Compound	Space group	Theory	Density of states within about 0.4 eV of the Fermi energy [states/eV per atom]
PtSi2	Pnnm	optB88-vdW	0.330